| Crystal | Symmetry | System | Theory | Remark | Result |
|---|---|---|---|---|---|
| YScTa | I4mm | - | GGA-PBEsol | without LO-TO splitting | ω_max(Γ) 206 cm⁻¹ |
| AuCu2Ag | Pmmm | - | r²SCAN | doubtful: the average over energy may be far from the value at the Fermi level itself, and can even change the other way | N(E) within ~0.2 eV of EF 0.269 states/eV per atom |
| ordered Sc0.5In0.5WN3 | Pm | (100) biaxial strain, ε = -3% | vdW-DF3-opt2 | - | V/N 13.8 A^3/atom |
| MnPtNi4 | Cmmm | uniaxial strain ∥ [100]: +0.75% | PBEsol+DMFT | - | largest lasting magnetic moment of any d shell in the paramagnetic regime 3.698 Bohr magnetons; largest instantaneous d-electron local moment 3.836 Bohr magnetons |